Computed values

Cs₂CoNiCl₆ in P3̄m1 / optB88-vdW (remark: doubtful: it includes the strain energy of another functional's geometry) / energy of mixing from CsNiCl3 and CsCoCl3 in the P63/mmc structure: -0.358 meV/atom